r2SCAN+rVV10 run on LaYBr₆ (R3, No. 146) finished: total magnetic moment per atom = 0.00 μB per atom
r2SCAN+rVV10 run on Cs₂GeI₂Br₂ (Fmm2, No. 42) finished: heat of formation = -1.34 eV/atom
r2SCAN+rVV10, from the optical spectrum run on Ca₂ZnTe (Fm3̄m, No. 225) finished: plasma frequency of the conduction electrons = 5.65 eV
r²SCAN run on Mg₃ZnO₄ (P4/mmm, No. 123) finished: density = 4.46 g/cm³, cohesive energy (E_coh) = 4.86 eV/atom
r2SCAN+rVV10 run on BiTh₂AsN₂ (P4̄m2, No. 115) finished: atomic volume = 22.7 Å³ per atom
r2SCAN with independent particles and HSE06's gap, at 589 nm run on ScOBr (scandium oxybromide) (Pmmn, No. 59) finished: birefringence at 589 nm (if below the direct band gap) = 0.185, n at 589 nm (for ħω < direct Eg) = 1.95
vdW-DF3-opt2 run on Ac₂GeTe₇ (Cmm2, No. 35) finished: atomic volume = 33.0 Å³ per atom
r²SCAN run on In6WO12 (R-3) finished: density = 7.55 g/cm³, signed distance to the hull of all other phases (positive above) = 7 meV per atom, cohesive energy (E_coh) = 4.91 eV/atom